Q: What does HSE give for NiIr2 in P-3m1?
A: The density of states within about 0.2 eV of the Fermi energy is 0.512 states/eV per atom, the spin polarization P close to the Fermi level is 8.22 % and the largest atomic spin magnetic moment is 1.261 Bohr magnetons.

Task: estimate the HSE result for ordered Cd0.25Zn0.75Se0.25Te0.75 in Amm2 ((010) biaxial strain, ε = +1%).
Answer: calculated smallest valence-to-conduction band gap at the same k-point 1.695 eV

Task: estimate the PET-OMat-S (machine-learned potential) result for NiBi2 in C2/m (+2.4% uniaxial deformation along [001]).
Answer: strain-induced change in total energy 2.452 meV per atom and σ (uniaxial, tension positive) 1.322 GPa

Task: estimate the GGA-PBEsol result for CaAuInGa in C2/m (pressurized to 1.5 GPa).
Answer: volume 20.7 Å^3/atom

Task: estimate the PET-OMAD-S (machine-learned potential) result for PbSnSe2 in P4/mmm ((001) biaxial strain, ε = +1.6%).
Answer: lowest zone-centre optic mode frequency (negative when imaginary) -55.75 1/cm

Q: What does PET-OMat-S (machine-learned potential) give for Hf2Mo in I4/mmm (remark: without LO-TO splitting)?
A: The highest phonon wavenumber at q = 0 (without LO–TO splitting) is 150 1/cm.

Task: estimate the GGA-PBEsol result for CdSnBiSb in I212121.
Answer: VRH shear modulus G 14.57 GPa, Young's modulus E in the Hill approximation 38.91 GPa, polycrystalline Poisson's ratio ν (Hill average) 0.335, longitudinal sound velocity v_l (polycrystalline) 3.002 km/s, polycrystalline shear wave velocity 1.495 km/s and Debye temperature (elastic) 151.6 K

Task: estimate the GGA-PBEsol result for FeCo4Al3 in P4/mmm.
Answer: lowest zone-centre optic mode frequency (negative when imaginary) 125.8 1/cm

Q: What does RS-DDH give for GaAl2Sb3 in P3m1?
A: The calculated band-gap energy is 0.91 eV.

Task: estimate the WC result for MgCd3S2Se2 in R3m.
Answer: volume 26.4 Å^3/atom

Q: What does r²SCAN give for ordered Ga1.5Al0.5AsBi in P3m1?
A: The calculated band-gap energy is 0.00 eV.

Q: What does PBEsol+DMFT give for TiSn in P6/mmm?
A: The maximum PM-phase persistent d-shell moment is 0.449 Bohr magnetons, the highest instantaneous on-site magnetic moment of the d electrons is 1.693 Bohr magnetons and the mass enhancement factor is 1.532.